crystal, space group, method, remark, energy of mixing from Li3Sb and Li3Bi in the Fm-3m structure [meV/atom]
Li₆BiSb, "P4/mmm, tetragonal", hybrid DFT (HSE06), doubtful: it includes the strain energy of another functional's geometry, 1.287
Li₉BiSb₂, "Immm, orthorhombic", DFT (r2SCAN), doubtful: it includes the strain energy of another functional's geometry, 1.232